Calculated properties

## SrIrTeO6 (P312, trigonal)
r2SCAN results
one-dimensional rms displacement of Sr atoms at 298 K: 0.086 Å
one-dimensional rms displacement of Ir atoms at 298 K: 0.065 Å
one-dimensional rms displacement of Te atoms at 298 K: 0.066 Å
one-dimensional rms displacement of O atoms at 298 K: 0.090 Å

## Cs2IrCl5F (I4mm, tetragonal)
r2SCAN+rVV10 results
theoretical band-gap energy (incl. SOC): 0.44 eV

## LaCoIr (C2/m, monoclinic)
r2SCAN results
maximum magnon velocity: 75 km s⁻¹
minimum magnon velocity v_min: 61 km s⁻¹

## Pb2HgO2Cl2 (C2/m, monoclinic)
r2SCAN+rVV10 results
rms displacement of Pb along the a axis at 298 K: 0.139 Å
b-axis RMS displacement of Pb at 298 K: 0.118 Å
u_rms,∥c(Pb, 298 K): 0.117 Å
rms displacement of Hg along the a axis at 298 K: 0.102 Å
b-axis RMS displacement of Hg at 298 K: 0.117 Å
u_rms,∥c(Hg, 298 K): 0.127 Å

## CuAlSeS (I212121), holes
HSE06 + spin-orbit coupling results
largest ratio of power factor to scattering time at 300 K: 21 ×10¹⁰ W/(m K² s)
largest ratio of power factor to scattering time at 600 K: 53 ×10¹⁰ W/(m K² s)
largest ratio of power factor to scattering time at 900 K: 71 ×10¹⁰ W/(m K² s)

## Ca2MnIr2 (Immm, orthorhombic)
r2SCAN results
Vzz(Ir): -21.9 ×10²¹ V/m²
(Vxx − Vyy)/Vzz at the Ir site: 0.87
magnitude of the Ir quadrupole coupling constant: 432 MHz
maximum iridium nuclear quadrupole resonance (NQR) frequency: 241 MHz

## LiBaVCl6 (P312)
r2SCAN + spin-orbit coupling results
MCA constant: -0.11 MJ/m³
E_MAE: -0.16 meV per magnetic atom

## monoclinic silver antimony disulfide (C2/c, monoclinic), hole transport
HSE06 + spin-orbit coupling results
S (900 K, doping 1e+18 cm⁻³): 782 uV/K
S (900 K, doping 1e+19 cm⁻³): 584 uV/K
S (900 K, doping 1e+20 cm⁻³): 386 uV/K
S (900 K, doping 1e+21 cm⁻³): 188 uV/K